First-principles data

DFT-HSE06 predicts that CdGeN2 (P41212) has a calculated band gap of 2.17 eV.